Computed values

| Formula | Symmetry | Case | Functional | Remark | Result |
|---|---|---|---|---|---|
| the second transition state in the aqueous cleavage of the Si-O bond of SiF2-O in the ring SiF2O(SiH2O) (a cluster model of strained SiO2) by HF | - | 3 further explicit waters, etchant at 1 mol/L, associative path; at this point: Si-F forms and 2 H transfers | ωB97M-V/SMD//B3LYP-D4 | - | Si-O Wiberg bond order (bond to the leaving group) 0.59; intrinsic atomic orbital charge on the central Si 1.93 e; intrinsic atomic orbital charge on the leaving O -1.07 e; Si-F Wiberg bond order (forming bond) 0.22 |
| InGaZnO4:Lu (R3m, 25% substitution on the In site, [Lu] = 3.1×10²¹ cm⁻³) | - | gallium and zinc occupying different crystal layers, neutral dopant superlattice, r2SCAN cell parameters of the undoped host, SOC excluded | TASK on r2SCAN geometries | not checked against measurements | shift of the valence band edge on doping (aligned at the host's cores) -0.021 eV; spectral weight kept by the valence band edge 99 %; share of the valence band edge on Lu 0.1 %; shift of the conduction band edge on doping (aligned at the host's cores) 0.272 eV; spectral weight kept by the conduction band edge 95 %; share of the conduction band edge on Lu 2.3 % |
| tricarbonyl(2,3-dimethylbutadiene)ruthenium adsorbed on bare α-MoO3(010) | - | coverage 0.77 per nm², intact | RPBE-D3//r2SCAN+rVV10 | not checked against measurements; the gap nearly closes, so it's sensitive to the cell and method | adsorption energy (negative if bound) -0.52 eV |
| a 4-atom Ta cluster on α-cristobalite SiO2(101) with 4.9 F per nm² | - | unreacted with the surface | r2SCAN+rVV10 | this method missed its lab check; rests on an intact structure that is metastable against reacting with the surface | energy of the heaped or upright form less the flat-lying form -0.83 eV |
| TiAl3 | I4/mmm, tetragonal | free-standing 0.44 nm thick (101) film, D022 structure, 5 atomic layers, both faces Al-terminated and cut 0.87 Å above the next Al layer, 300 K, current along [010] | PBEsol on rescaled r2SCAN geometries | not checked against measurements; functionals differ widely on its moments | ballistic conductance per width (Fermi level shifted by -0.2 eV) 3.73 G₀/nm; ballistic conductance per width (Fermi level shifted by -0.1 eV) 3.66 G₀/nm; ballistic conductance per width (Fermi level shifted by +0.1 eV) 5.02 G₀/nm; ballistic conductance per width (Fermi level shifted by +0.2 eV) 4.29 G₀/nm |
| transformation of Si(OH)3(OAl(OH)2(H2O)) into Si(OH)4 and Al(OH)2(NH2)(H2O) by reaction with NH3 under aqueous conditions | - | in pure water, 1 M undissociated molecules, continuum solvation only | LC-ωPBE-D3(BJ)/SMD//B3LYP-D4 | checked against only a few measurements | Gibbs energy of reaction at 25 °C -12.6 kJ/mol |
| SiCl adsorbed on the W (110) facet | - | - | r2SCAN+rVV10//rev-vdW-DF2 | the same calculation in rev-vdW-DF2 missed its lab check; some starts fell apart, so it may be short-lived | formation energy (against SiH4(g), HCl(g) and H2(g)) -2.82 eV |
| clean NiAl(110) surface | - | surface Al atom (bonded to 6 Ni and 2 Al, and to N of the adsorbate; 0.2 Å above the adsorbate-free surface's top heavy atom) beside intact adsorbed HNEtMe, coverage = 1.08/nm2 | r2SCAN+rVV10 | - | shortest bond length Al-Ni 2.50 Å; longest bond length Al-Ni 2.73 Å; shortest bond length Al-Al 2.87 Å; longest bond length Al-Al 2.90 Å; bond length Al-N (to the adsorbate) 2.11 Å |
| OH-terminated amorphous HfO2 (6.7 OH nm⁻²) | - | reaction O-H* + Ru(EtCp)2 → O-Ru(EtCp)* + EtCpH (Ru(EtCp)2 = bis(ethylcyclopentadienyl)ruthenium), 1.19 nm² slab cell, gas phase at 10 Pa | transition-state theory on ωB97M-V//r2SCAN+rVV10 | r2SCAN+rVV10 missed its lab check on sticking probabilities; one patch of a glass that a learned potential made | log10 of the reverse rate constant in s⁻¹ (250 °C) 6.3; log10 of the reaction probability per collision (250 °C) -15.1 |
| Ca+Hf co-substituted rocksalt AlN (cation-site fractions: 25% Ca, 25% Hf) | - | 0 GPa, Al24Ca12Hf12N48 quasirandom supercell, single configuration | r2SCAN+rVV10 | this method missed its lab check | energy relative to the wurtzite phase 72.1 meV per formula unit |
| 4H-SiC | P63mc | Be on Si's site, 4H polytype, hexagonal (h) Si site, charge -2, no free-carrier scattering, averaged over directions | HSE06 (partly with r2SCAN force constants) + T-matrix and Boltzmann transport | the same calculation in r2SCAN missed its lab check on dopants that give free carriers; the defect's scattering is probably a little low; the change in the bonds probably reaches beyond the atoms calculated | lattice thermal conductivity at 300 K (1e17 defects/cm³) 471 W/(m K); lattice thermal conductivity at 300 K (1e18 defects/cm³) 470 W/(m K); lattice thermal conductivity at 300 K (1e19 defects/cm³) 455 W/(m K); lattice thermal conductivity at 300 K (1e20 defects/cm³) 366 W/(m K); lattice thermal conductivity at 300 K (1e21 defects/cm³) 191 W/(m K) |
| a free-standing (011) film of 8 cation layers cut from monoclinic (P21/c) ZrO2 | - | with 5 H2O taken up on each face per 38 Å² cell | r2SCAN+rVV10 | not checked against measurements; some molecules are loosely bound and turn easily; sensitive to the arrangement of H; the k-mesh can miss a band edge | ionisation energy (mean of both faces) 5.96 eV; electron affinity (mean of both faces) 1.56 eV; calculated band gap (counting any surface states) 4.4 eV |
| Sn_i in amorphous AlN | - | charge state +2, E_F at midgap, averaged over the lowest-energy site of each cell | r2SCAN+rVV10 on r2SCAN geometries | not checked against measurements; a learned potential made the glass; the glass settled further in some cells | solution energy (against bulk Sn) 2.76 eV; solution energy (against a free Sn atom) -0.63 eV |
| clean Si-Co-Si trilayer-terminated CoSi2(111) | - | C atom (bonded to N and 3 C; C-N 1.49 Å, C-C 1.53 Å) of intact adsorbed SiH2(NHtBu)2, coverage = 0.91/nm2 | RPBE ΔSCF on r2SCAN+rVV10 geometries | its lab check passed, but had no case like this; at best metastable, as a reacted form is lower; the hole is probably overscreened in this small cell | core-level C 1s binding energy (from the Fermi level, calibrated to one measured line) 286.31 eV |
| ZB GaAs | - | O-for-As substitution, neutral, off-center O, 1 unpaired electron | GGA-PBEsol | rough, as it relaxed to another structure than r2SCAN's; that move may be an artifact of one k-point | distance from O to Ga (the nearest Ga among the neighbors of O and of its starting site) 2.10 Å; stretching force constant between O and Ga (the nearest Ga among the neighbors of O and of its starting site) 2.1 eV/Å²; distance from O to Ga (the 2nd to 4th nearest Ga among the neighbors of O and of its starting site) 2.19 Å; stretching force constant between O and Ga (the 2nd to 4th nearest Ga among the neighbors of O and of its starting site) 0.2 eV/Å² |
| reaction CHC* → CH* + C* on Ru(0001) precovered with 3.9 CO per nm² | - | slab cell with a surface area of 1.02 nm² | RPBE//rev-vdW-DF2 | not checked against measurements | reaction energy (each species adsorbed separately) -0.12 eV |
| aqueous [WO2Cl(OH)3]²⁻ | - | distorted octahedral, singlet | ωB97M-V/SMD//B3LYP-D4 with no outer waters | - | HOMO energy -9.392 eV; LUMO energy (may be a diffuse state) 0.913 eV; continuum solvation energy -834.6 kJ/mol; dipole moment (about the center of mass) 3.25 D |
| Ga5Ca3 | Cmcm, orthorhombic | relaxed using the r2SCAN functional, a the shortest axis and c the longest | HSE06 + Boltzmann transport with a constant relaxation time | the same calculation in r2SCAN missed its lab check on Hall coefficients for a constant mean free path; so anisotropic that a polycrystal's value can lie far from the mean | ordinary weak-field Hall coefficient at 295 K (negative if electron-like) (field along a) -3.60 ×10⁻¹⁰ m³/C; ordinary weak-field Hall coefficient at 295 K (negative if electron-like) (field along b) 6.76 ×10⁻¹⁰ m³/C; ordinary weak-field Hall coefficient at 295 K (negative if electron-like) (field along c) 10.8 ×10⁻¹⁰ m³/C; ordinary weak-field Hall coefficient at 295 K (negative if electron-like) (averaged over directions) 4.64 ×10⁻¹⁰ m³/C |
| Sn2PdLa | Cmcm, orthorhombic | r2SCAN-optimized geometry with lattice parameters a < c < b | GGA-PBEsol | - | ballistic conductance per area (across the (001) plane) 0.467 ×10¹⁵ S/m²; ballistic conductance per area (across the (100) plane) 0.431 ×10¹⁵ S/m²; ballistic conductance per area (across the (010) plane) 0.286 ×10¹⁵ S/m²; ballistic conductance per area (across the (110) plane) 0.428 ×10¹⁵ S/m²; ballistic conductance per area (across the (101) plane) 0.437 ×10¹⁵ S/m²; ballistic conductance per area (across the (011) plane) 0.460 ×10¹⁵ S/m² |
| the gas-phase dissociative electron attachment e⁻ + C2F3Cl → CF2CCl⁻ + F | - | parent molecule: chlorotrifluoroethylene | ωB97M-V//ωB97X-D3(BJ) | not checked against measurements | thermochemical threshold energy at 0 K 2.62 eV |
| α-Al2O3 | R-3c, rhombohedral | C-H pair (C_{O}–H_{i}), charge +1, C1 symmetry, local vibrational mode: the 2nd highest of 3, a bend or wag of H across its bond to C | r2SCAN meta-GGA | - | isotope shift of the harmonic wavenumber (D in place of the defect's H) -318.2 cm-1; harmonic H/D wavenumber ratio (D in place of the defect's H) 1.346 |
| the gas-phase dissociation HfF3(OH)⁻ → HfF3⁻ + OH | - | - | ωB97M-V//ωB97X-D3(BJ) | not checked against measurements | dissociation energy at 0 K 4.56 eV |
| Heusler InCu2Sc | Fm-3m, cubic | - | LAK | not checked against measurements | Fermi surface area summed over both spins 21.9 Å⁻²; mean Fermi velocity 6.77 ×10⁵ m/s; density of states at the Fermi level 0.363 states/(eV atom) |
| Ga dangling bond (backed by three N) with added F near the interface of SiO2 on the polar faces of GaN | - | distance from interface 1 0.7 Å, within GaN, (0001) Ga-face in contact with SiO2 | HISS | one site in one model; shallow levels aren't counted; a lower structure may be missing | stable charge across the gap of GaN 0.00 e |
| the reaction Ni(acac)2* + H* → Ni(acac)* + Hacac* on Ni(111) | - | Hacac: acetylacetone (enol), acac: acetylacetonate | harmonic transition-state theory on r2SCAN+rVV10//rev-vdW-DF2 | the same calculation in rev-vdW-DF2 missed its lab check on barriers; its magnetic state may differ from rev-vdW-DF2's; close to its periodic image, so may depend on the cell's size; the saddle is only one stage's, and another may be higher; DFT didn't follow the whole path | log10 of the forward rate constant in s⁻¹ (200 °C, per site at unit coverages) -0.3; log10 of the forward rate constant in s⁻¹ (300 °C, per site at unit coverages) 2.3; log10 of the forward rate constant in s⁻¹ (400 °C, per site at unit coverages) 4.2 |
| solid Al(thf)Br3 | - | molecular crystal, space group P21, an ordered model of a disordered crystal | rev-vdW-DF2 | this method missed its lab check on differences between like compounds; melting and decomposition are ignored; this method overstates metal-organics' vapor pressures, on average over tenfold; this functional's sublimation energies depend on the pseudopotentials | log10 of the vapor pressure in Pa (25 °C) -2.8; log10 of the vapor pressure in Pa (75 °C) -0.2; log10 of the vapor pressure in Pa (125 °C) 1.7; log10 of the vapor pressure in Pa (175 °C) 3.2; sublimation temperature at a vapor pressure of 1 Torr 410 K |
| SiH3SiH2SiH2 dissociation into SiH3SiH2 and SiH2 on the Ni-terminated (100) surface of δ-Ni2Si (lattice axes b < a < c) | - | - | harmonic transition-state theory on rev-vdW-DF2 | this method missed its lab check on barriers; an adsorbate has partly split; only an estimate, as no saddle converged | log10 of the forward rate constant in s⁻¹ (200 °C) 6.8; log10 of the forward rate constant in s⁻¹ (300 °C) 8.0; log10 of the forward rate constant in s⁻¹ (400 °C) 8.8 |
| removal of CO from gaseous Mo(C6H6)(CO)2 to leave Mo(C6H6)(CO) | - | - | B2GP-PLYP-D3(BJ)//ωB97X-D3(BJ) | not checked against measurements | bond dissociation energy at 0 K 2.18 eV |
| gaseous RhCp(NMe3) | - | name: (cyclopentadienyl)(trimethylamine)rhodium | ωB97M-V//ωB97X-D3(BJ) | - | Rh 4d share of the orbital emptied by vertical ionization 46 %; C 2p share of the orbital emptied by vertical ionization 34 %; Rh 5s share of the orbital emptied by vertical ionization 12 %; root-mean-square radius of the orbital emptied by vertical ionization 1.9 Å |
| gas-phase dissociative electron attachment e⁻ + TaO(OMe)2 → TaO(OMe)⁻ + OCH3 | - | - | PBE0-D3(BJ)//ωB97X-D3(BJ) | not checked against measurements | thermochemical threshold energy at 0 K 3.89 eV |
| amorphous In-Zn oxide (In:Zn = 5:1) | - | O atom (bonded to 4 In; 3.11 Å from the defect) at an O vacancy (charge +2; the missing O was bonded to 3 In and 1 Zn; nearest metals Zn at 2.5 Å, In at 2.6 Å, In at 2.7 Å, In at 2.7 Å and In at 3.0 Å) | LAK on r2SCAN geometries | such values missed their lab check; a learned potential made the glass | quadrupole coupling C_Q of ¹⁷O 1.30 MHz |
| gas-phase dissociation SiH2(NHMe2) → SiH2 + HNMe2 | - | - | ωB97M-V//ωB97X-D3(BJ) | not checked against measurements | bond dissociation energy at 0 K 1.38 eV |